HfZrSe4 in P21/m
functional: DFT-PBE
volume: 23.6 Å³/atom

ordered Hf0.5Zr0.5TaTe4 in P2/m
functional: PBE+D3(BJ)
volume: 26.7 Å³/atom